Computed values

When orthorhombic InMn<sub>2</sub>C<sub>2</sub> (space group Cmmm) is calculated with PBEsol (remark: not the ground state; without LO-TO splitting), the maximum zone-center phonon frequency (no LO-TO splitting) is 908 1/cm. We ran HSE06 on rhombohedral Sn<sub>4</sub>NiCu (space group R-3m) (remark: without LO-TO splitting) and found that its maximum zone-center phonon frequency (no LO-TO splitting) is 160 1/cm. We ran r2SCAN on Ni3TeO6-type ScSbMn<sub>2</sub>O<sub>6</sub> (remark: not the ground state; without LO-TO splitting) and found that its maximum zone-center phonon frequency (no LO-TO splitting) is 712 1/cm. When trigonal CdGeTeO<sub>6</sub> (space group P312) is calculated with PBEsol (remark: without LO-TO splitting), the maximum zone-center phonon frequency (no LO-TO splitting) is 684 1/cm. When W3MoRh2 (space group Fmm2) is calculated with PET-MAD-S 1.6 (machine-learned potential) (remark: without LO-TO splitting), the maximum zone-center phonon frequency (no LO-TO splitting) is 349 1/cm. When rhombohedral ZnPt<sub>3</sub>CaSr (space group R3m) (uniaxial strain ε = -1.5% along [1-100]) is calculated with MACE-MPA-0 (machine-learned potential) (remark: without LO-TO splitting), the maximum zone-center phonon frequency (no LO-TO splitting) is 203 1/cm. When monoclinic GaB<sub>3</sub>PAs<sub>3</sub> (space group Cm) is calculated with PET-OMat-S (machine-learned potential) (remark: without LO-TO splitting), the maximum zone-center phonon frequency (no LO-TO splitting) is 702 1/cm. When wurtzite magnesium telluride (+0.75% biaxial strain parallel to (0001)) is calculated with HSE06 (remark: without LO-TO splitting), the maximum zone-center phonon frequency (no LO-TO splitting) is 260 1/cm. We ran MACE-MPA-0 (machine-learned potential) on hexagonal AuPdBa<sub>2</sub>P<sub>2</sub> (space group P-6m2) (remark: without LO-TO splitting) and found that its maximum zone-center phonon frequency (no LO-TO splitting) is 214 1/cm. We ran optB88-vdW on monoclinic AuAsS (space group Cm) (remark: without LO-TO splitting) and found that its maximum zone-center phonon frequency (no LO-TO splitting) is 279 1/cm. We ran PET-OMat-S (machine-learned potential) on tetragonal Zn<sub>4</sub>Cu<sub>3</sub>Au (space group P4/mmm) (sheared by +4.5% between the [100] and [001] axes) (remark: without LO-TO splitting) and found that its maximum zone-center phonon frequency (no LO-TO splitting) is 210 1/cm. When orthorhombic ordered In<sub>0.8</sub>Al<sub>0.2</sub>N (space group Imm2) (uniaxial strain ε = +1.2% along [010]) is calculated with PBEsol (remark: without LO-TO splitting), the maximum zone-center phonon frequency (no LO-TO splitting) is 658 1/cm. We ran MACE-MPA-0 (machine-learned potential) on CsRbThBaS4 (space group P2/m) (remark: without LO-TO splitting) and found that its maximum zone-center phonon frequency (no LO-TO splitting) is 262 1/cm. When tetragonal AlInCu<sub>2</sub>Se<sub>4</sub> (space group I-4) (+1.5% biaxial strain parallel to (001)) is calculated with SevenNet-l3i5+D3(BJ) (machine-learned potential) (remark: without LO-TO splitting), the maximum zone-center phonon frequency (no LO-TO splitting) is 343 1/cm. When rhombohedral GaBiSe<sub>3</sub> (space group R3m) is calculated with rVV10 (remark: without LO-TO splitting), the maximum zone-center phonon frequency (no LO-TO splitting) is 195 1/cm. We ran PET-MAD-S 1.6 (machine-learned potential) on monoclinic Sn<sub>2</sub>CdPbSe<sub>4</sub> (space group P2/m) (+1.5% uniaxial deformation along [100], cell otherwise fixed) (remark: without LO-TO splitting) and found that its maximum zone-center phonon frequency (no LO-TO splitting) is 145 1/cm.